Calculated properties

cubic Y2O3 (Ia-3), Ge on Y's site, on the Y site with 6 O neighbours at a mean 2.28 Å, net spin 0 μB at charge -1 and 1 μB at charge -2, in a metastable form at charge -1 by HSE (remark: one vibration describes it poorly; the host also self-traps holes; such values missed their lab check) => emission FWHM at 0 K for hole capture in charge state -2 0.44 eV
α-cristobalite SiO2(101) with a surface NH2 density of 4.9 nm⁻², Zr atom (in C6H18N3Zr; bonded to 3 N, and to 2 N of the surface) of the adsorbed product of the step N-H* + Zr(NMe2)4 → N-Zr(NMe2)3* + HNMe2, θ = 0.61 nm⁻² by r2SCAN ΔSCF on r2SCAN+rVV10 geometries (remark: not checked against measurements; one of several forms of this termination; the surface is metastable, as it has a lower form; the product may have lower forms; less sure for a transition metal in a compound) => Zr 3d5/2 CLS relative to Zr bonded to 4 N in gaseous TDMAZ -0.50 eV, initial-state part of the Zr 3d5/2 shift (relative to Zr bonded to 4 N in gaseous Zr(NMe2)4) 0.05 eV, final-state (screening) part of the Zr 3d5/2 shift (relative to Zr bonded to 4 N in gaseous Zr(NMe2)4) -0.55 eV
gaseous VCpF, name: (cyclopentadienyl)fluorovanadium by G0W0@ωB97X-D3(BJ)//ωB97X-D3(BJ) (remark: not checked against measurements) => vertical ionization energy from occupied level 1 (counted from the HOMO, degenerate levels as one) 7.7 eV, vertical ionization energy from occupied level 2 (counted from the HOMO, degenerate levels as one) 8.0 eV, vertical ionization energy from occupied level 3 (counted from the HOMO, degenerate levels as one) 9.5 eV, vertical ionization energy from occupied level 4 (counted from the HOMO, degenerate levels as one) 9.7 eV, vertical ionization energy from occupied level 5 (counted from the HOMO, degenerate levels as one) 13.3 eV, vertical ionization energy from occupied level 6 (counted from the HOMO, degenerate levels as one) 13.6 eV
corundum (Al2O3), Cl-Ga pair (Cl_O–Ga_Al), charge +1, atom: Al with 5 O at 1.77 to 2.04 Å and 1 Cl at 2.25 Å, 2.3 Å from the defect by r²SCAN => ground-state q_Bader(Al) 2.51 e, change in Al Bader charge relative to the perfect crystal -0.01 e
[TiO(C9H7NO)(H2O)4]2+ in water, distorted octahedral, singlet, ligand bound by 1 phenolic O, protonated at ring N; ligand, in any protonation state: 8-hydroxyquinolinate by B3LYP-D4/C-PCM with no outer waters => Ti–O bond length to the phenolic donor 1.853 Å, Ti–oxo bond length 1.635 Å, shortest Ti–OH2 bond length 2.111 Å, max. titanium–water bond length r(Ti–O_w) 2.503 Å
amorphous In-Ga-Zn-O (In:Ga:Zn = 2:1:2), O atom (bonded to 3 In and 1 Zn at 1.95 to 2.23 Å), defect-free, melt-quenched sample 7 by HSE06 on r2SCAN geometries (remark: such values missed their lab check; a learned potential made the glass) => ¹⁷O quadrupolar coupling constant C_Q -2.08 MHz
tetragonal BaTiO3 (P4mm), substitutional Au on the Ba site (Au_Ba) by HSE (remark: the perfect host is probably unstable at 0 K; a further charge may be stable) => highest stable charge q 1 e, lowest stable defect charge state -1 e
bare W(211), recoil ejection of W from the surface, kick along the outward normal to the W atom, which has 8 W-W bonds to the surface and is outermost, 0.98 nm² cell at 0 K by r2SCAN molecular dynamics (remark: not checked against measurements; the free atom's calculated spin isn't the real one's) => estimated residual outward kinetic energy of W after escape, for a recoil energy of 10.59 eV 0.44 eV, estimated residual outward kinetic energy of W after escape, for a recoil energy of 13.75 eV 3.70 eV
the gas-phase protolysis Ir(acac)(cod) + HCOOH → Ir(HCOO)(cod) + Hacac, Hacac: acetylacetone (enol), acac: acetylacetonate, cod: 1,5-cyclooctadiene by transition-state theory with Eckart tunneling on PBE0-D3(BJ)//ωB97X-D3(BJ) (remark: the same calculation in ωB97M-V missed its lab check on rates) => log10 of the high-pressure-limit rate constant (cm³ molecule⁻¹ s⁻¹) at 100 °C -15.5, log10 of the high-pressure-limit rate constant (cm³ molecule⁻¹ s⁻¹) at 200 °C -14.7, log10 of the high-pressure-limit rate constant (cm³ molecule⁻¹ s⁻¹) at 300 °C -14.7, log10 of the high-pressure-limit rate constant (cm³ molecule⁻¹ s⁻¹) at 400 °C -14.7
CuCl (110) surface, reaction Cu(acnac)* → Cu vacancy + Cu(acnac)(g) (acnac = 4-iminopent-2-en-2-olate) at a top Cu atom (originally bonded to 3 Cl), 1.60 nm^2 surface supercell by HSE06-D3(BJ)//r2SCAN+rVV10 (remark: not checked against measurements; the whole slab distorted, so it may not be the real surface) => E_des of the etch product 2.51 eV
La/Ta co-substituted Pca2₁ HfO2 (La on 6.25% of cation sites, Ta on 6.25% of cation sites), Hf28La2Ta2O64 SQS (one configuration), (001) film strained biaxially by -2%, collective polarization reversal with role reversal of polar and spacer layers by GGA-PBEsol (remark: the same calculation in r2SCAN+rVV10 missed its lab check; real films switch at far lower fields) => intrinsic E_c from the steepest slope of the path (forward) 14.2 MV/cm, homogeneous-switching coercive field from the path's steepest slope, backward 15.2 MV/cm
C interstitial (C_i) near the interface, nitrided SiO2 on 4H-SiC polar faces, 2.2 Å into the amorphous SiO2 from interface 2, the C face, (000-1), of 4H-SiC against nitrided SiO2, bonded to 1 O + 1 Si at charge +2, bonded to 1 O + 2 Si at charge -2 by TASK (remark: one site in one model; a metastable level in HSE06; includes a wider rearrangement of the stack; its rebonding leaves an atom further out short of a bond; the defect moves or rebonds away from this site; not converged with the cell's size; the same calculation in HSE06 missed its lab check) => (0/-1) charge transition level above the VBM of 4H-SiC 2.96 eV, (-1/-2) charge transition level above the VBM of 4H-SiC 2.86 eV
GaN, substitutional B on the N site (B_N), net charge: -1, unpaired electrons: 1 by r²SCAN => minimum boron–gallium separation r_min 1.98 Å, k_stretch(B–Ga) for the nearest Ga 10.8 eV/Å², 2nd to 3rd shortest B–Ga interatomic distance 1.98 Å, B–Ga stretching force constant for the 2nd to 3rd nearest Ga atoms 9.8 eV/Å², B–Ga distance (4th nearest Ga atom) 2.01 Å, spring constant along the line from boron to the 4th closest gallium atom 8.0 eV/Å²
HfF4 (100) surface, ligand transfer F* + SiCl4 → Cl* + SiFCl3, which hands Cl to a top Hf atom (originally bonded to 6 F; already with 1 Cl in place of as many F), 1.52 nm^2 surface supercell by transition-state theory on rev-vdW-DF2//r2SCAN+rVV10 (remark: r2SCAN+rVV10 missed its lab check on barriers) => log10 of the pseudo-first-order rate constant in s⁻¹ per free site, from the gas at 1 Torr and 150 °C -6.8, log10 of the pseudo-first-order rate constant in s⁻¹ per free site, from the gas at 1 Torr and 250 °C -5.5, log10 of the pseudo-first-order rate constant in s⁻¹ per free site, from the gas at 1 Torr and 350 °C -4.5, lg(k/s⁻¹) at 150 °C, reactant already adsorbed 0.9, lg(k/s⁻¹) at 250 °C, reactant already adsorbed 2.9, lg(k/s⁻¹) at 350 °C, reactant already adsorbed 4.3
otherwise clean GaAs(110) under +1.5% in-plane strain, reaction H* + H* → H2(g) (recombinative desorption) at two bonded surface atoms (Ga-H and As-H), periodic surface cell, 1.39 nm² by RPBE//r2SCAN+rVV10 (remark: r2SCAN+rVV10 missed its lab check on barriers; a higher saddle may lie on the way) => activation energy barrier (E_a) 1.30 eV, backward barrier from the adsorbed products 1.37 eV
MgO, substitutional N on the O site (N_O), overall spin moment 1 μB when the defect charge is +4, 0 μB when it is +3 by r²SCAN (remark: it has rearranged away from the named sites; the spin is unsure; an unsure charge correction; one charge would lose its carrier to a band; from an extrapolated curve; such values missed their lab check) => relaxation energy in charge state +4, from the equilibrium geometry of charge state +3 1.38 eV, Huang–Rhys S of the final charge state +4 after a vertical transition at the geometry of charge state +3 20
W substituting for Ru at the Σ7 (321)[-111] symmetric tilt grain boundary in CsCl-type RuAl, 1.0 solute atoms per nm² by PBEsol + Landauer transport (remark: the same calculation in r2SCAN missed its lab check on pure metals' clean boundaries; may not be converged) => increase in resistance-area product over the clean boundary 0 fΩ m², RA product 1.07 fΩ m², mean probability of electron backscattering at the interface 59.3 %, area-normalized Landauer conductance 0.5563 ×10¹⁵ S/m²
Ga-Zn-O in the amorphous phase (Ga:Zn at. ratio 1:5), Zn atom (bonded to 4 O; 3.64 Å from the defect) at an O vacancy with one H 2.6 Å away (charge -1; as H on metal; the missing O was bonded to 1 Ga and 2 Zn; the metals nearest to the vacant site are Zn at 1.4 Å, Zn at 1.5 Å, Zn at 1.8 Å, Ga at 2.5 Å and Zn at 2.9 Å) by r²SCAN (remark: not checked against measurements; a learned potential made the glass; it may ionize in a larger cell; metals trap two of the electrons, and in HSE06 such forms are almost never as stable as charge +1; without the cell's charged background, about 0.2 eV higher per unit of positive charge; with the core hole its sign may differ) => initial-state contribution to the Zn 1s binding energy shift from the average over Zn atoms in the defect-free film -0.01 eV, initial-state Zn 1s core-level binding energy shift relative to the same atom in the defect-free structure -0.03 eV
Ru2Al3 (I4/mmm), disorder due to antisite defects, chemical long-range order 0.75 (1 ordered, 0 random), spin-polarized from a ferromagnetic start by GGA-PBEsol (remark: relaxed without spin) => volumetric mass density 6.84 g cm⁻³, volume dilatation referred to a perfect lattice of as many sites (uncertain by no less than 0.5 percentage points) 2.0 %
Pca2₁ HfO2 with 3.12% Y on cation sites and 1.56% H on anion sites, 0 GPa, one Hf31YO63H quasirandom supercell, spatially uniform +P to −P switching, tetragonal pathway by GGA-PBEsol (remark: not checked against measurements) => polarization switching barrier 73.6 meV per formula unit, relative energy of the reversed state (initial state = 0, dopants not redistributed) 6.5 meV per formula unit, spontaneous polarisation along c, taken as half the switched charge 52.4 μC/cm²
amorphous In-Ga-Zn-O (In:Ga:Zn = 1:2:1), O atom (bonded to 2 Ga and 2 Zn; 3.38 Å from the defect) at interstitial H (charge +1; as a hydroxyl; nearest metals Ga at 2.4 Å, Ga at 2.8 Å, Ga at 2.8 Å, Zn at 2.8 Å and Ga at 2.9 Å) by r²SCAN (remark: such values missed their lab check; a learned potential made the glass; includes a lasting rearrangement of the glass) => ¹⁷O quadrupolar coupling constant C_Q 2.24 MHz, EFG asymmetry parameter η 0.76
OH-terminated m-ZrO2(-111) (4.5 bridging OH nm⁻²), intact adsorbed CF3COOH, θ = 0.75 nm⁻² by r2SCAN on r2SCAN+rVV10 geometries (remark: at best metastable, as a reacted form is lower; a bond of the surface opens) => ΔVL on adsorption with respect to the adsorbate-free substrate 0.44 eV
underdense amorphous InGaZnO4 of density 5.24 g/cm³, O atom (neighbours Ga at 1.75 Å (which has 4 O), Zn at 1.90 Å (4 O), In at 2.16 Å (4 O); 3.3 Å from the defect) at an O vacancy with one H 2.5 Å away (charge -1; as H on metal; the missing O was bonded to 2 In and 2 Zn; the metals nearest to the vacant site are In at 1.7 Å, Zn at 1.8 Å, In at 2.1 Å, Zn at 2.3 Å and Ga at 3.4 Å) by LAK on r2SCAN geometries (remark: such values missed their lab check; a learned potential made the glass; it may ionize in a larger cell; metals trap two of the electrons, and in HSE06 such forms are almost never as stable as charge +1) => ¹⁷O quadrupolar coupling constant C_Q 4.29 MHz, EFG asymmetry parameter η 0.60
La/Nb co-substituted Pca2₁ HfO2 (La on 6.25% of cation sites, Nb on 6.25% of cation sites), Hf28La2Nb2O64 SQS (one configuration), (001) film strained biaxially by -2%, collective polarization reversal with role reversal of polar and spacer layers by r2SCAN+rVV10 (remark: not checked against measurements) => polarization switching barrier 62.7 meV per formula unit, relative energy of the reversed state (initial state = 0, dopants not redistributed) -3.0 meV per formula unit, spontaneous polarisation along c, taken as half the switched charge 58.3 μC/cm²